## HfN in Fm-3m, cubic, silver incorporated on the hafnium sublattice (AgHf)
r²SCAN results
remark: not checked against measurements
solution energy (against bulk Ag and bulk Hf): 4.27 eV

## H2O adsorbed on bare Ti(0001), coverage 0.84 per nm², intact
RPBE results
remark: the slab's magnetism is unchecked; at best metastable, as a reacted form is lower in r2SCAN+rVV10
shortest bond from adsorbate O to surface Ti: 2.22 Å

## stack of SiO2 on Si3N4 (model 2), interface-1
r²SCAN results
remark: one small model of the interface; the same calculation in HSE06 missed its lab check
valence band offset (VBM of amorphous Si3N4 less that of amorphous SiO2): 2.51 eV
conduction band offset (CBM of amorphous SiO2 less that of amorphous Si3N4): 0.30 eV

## gaseous SiMeCl⁺, doublet, cation of: chloro(methyl)silicon
ωB97X-D3(BJ) results
Hirshfeld charge on the Si atom: 0.70 e
Hirshfeld charge on the methyl ligand: 0.18 e
Hirshfeld charge on the Cl atom: 0.11 e
Hirshfeld spin population on the Si atom: 0.68
Hirshfeld spin population on the methyl ligand: 0.20
Hirshfeld spin population on the Cl atom: 0.12

## diamond cubic Si, substitutional zinc impurity (ZnSi), charge q = 0, 2S = 2, n_def = 1×10²⁰ cm⁻³
r2SCAN + T-matrix and Boltzmann transport results
remark: this method missed its lab check; leaves out scattering by the defect's spin or reorientation; rough, as its electronic state depends on the k-points; sensitive to a small gap between the defect's levels
mean phonon-defect scattering rate from the force-constant change alone (1 THz): 0.29 ns⁻¹
mean phonon-defect scattering rate from the force-constant change alone (1.5 THz): 1.6 ns⁻¹
mean phonon-defect scattering rate from the force-constant change alone (2 THz): 6.3 ns⁻¹
mean phonon-defect scattering rate from the force-constant change alone (3 THz): 78 ns⁻¹
mean phonon-defect scattering rate from the force-constant change alone (4 THz): 140 ns⁻¹
mean phonon-defect scattering rate from the force-constant change alone (6 THz): 98 ns⁻¹

## Cu in Fm-3m, cubic, Mo-F complex formed by replacing two Cu atoms with one Mo and one F, 108-site supercell, 4.14 Å apart, on lattice sites 3.57 Å apart, sharing no host neighbours
PBEsol on rescaled r2SCAN geometries results
remark: the same calculation in r2SCAN missed its lab check on indium's pairs in Cu and Ag
binding energy (positive if they attract): -0.039 eV

## S-loss channel forming CrS2⁻ in DEA to gaseous CrS3
r2SCAN-D4//ωB97X-D3(BJ) results
remark: not checked against measurements
thermochemical threshold energy at 0 K: 0.40 eV

## the reaction SiH2Cl2* → SiH2Cl* + Cl* on Si-terminated tetragonal WSi2(112)
RPBE//rev-vdW-DF2 results
energy of the transition state relative to the gas-phase reactant: 0.78 eV

## (10-10) face of beta-Si3N4 carrying 4.5 NH2 and 4.5 NH groups per square nanometer, etch step (*N)3Si(NH2) + HF(g) → (*N)2SiF(NH2) + *NH (HF breaking the Si-N back bond, with a neighbouring group of the surface as the proton's relay), supercell cross-section 1.32 nm²
RPBE//r2SCAN+rVV10 results
remark: r2SCAN+rVV10 missed its lab check on barriers
activation barrier (from the adsorbed state): 1.85 eV
transition-state energy (relative to the separated reactants): 1.34 eV
reverse barrier: 1.41 eV

## gas-phase ligand-exchange reaction HfF4 + AlCl3 → HfClF3 + AlCl2F
collision-limit rate theory on PW6B95-D3(BJ)//ωB97X-D3(BJ) results
remark: not checked against measurements; no saddle was found, and the real rate may be far lower; the pair may be trapped as a complex
log10 of an upper bound on the rate constant in cm³ molecule⁻¹ s⁻¹ (100 °C, high-pressure limit): -9.6
log10 of an upper bound on the rate constant in cm³ molecule⁻¹ s⁻¹ (200 °C, high-pressure limit): -9.6
log10 of an upper bound on the rate constant in cm³ molecule⁻¹ s⁻¹ (300 °C, high-pressure limit): -9.6
log10 of an upper bound on the rate constant in cm³ molecule⁻¹ s⁻¹ (400 °C, high-pressure limit): -9.5

## amorphous HfO2 with 6.7 OH per 100 Å² of surface, reaction [C2F3O2]* + HfCl4 → Cl* + [C2F3O2]HfCl3* at a full inhibitor layer of CF3COOH (bound by CF3COOH + OH* → C2O2F3* + H2O; 4.2 per nm²), less one molecule per cell,, simulation cell cross-section 1.19 nm²
optB88-vdW//r2SCAN+rVV10 results
remark: not checked against measurements; an unconfirmed saddle; one patch of a glass that a learned potential made
transition-state energy (relative to the separated reactants): -0.11 eV
activation barrier (from the adsorbed state): 0.71 eV

## InGaZnO4 (amorphous, low density, 5.53 g/cm³), Ga atom (bonded to 4 O at 1.80 to 1.88 Å), quenched structure 1, no defects
r2SCAN with semicore states results
remark: such values missed their lab check; a learned potential made the glass
quadrupole coupling C_Q of ⁷¹Ga: -11.8 MHz